crystal; space group; system; functional; result
Al3BN4; -; nanosheet; r2SCAN; ionization potential (IP) 5.58 eV
GeSi2C2Sn; I-4m2; tin-site bismuth, 1 out of 5; PBE; near-Fermi-level density of states (DOS, window half-width ≈ 0.4 eV) 0.177 states/eV per atom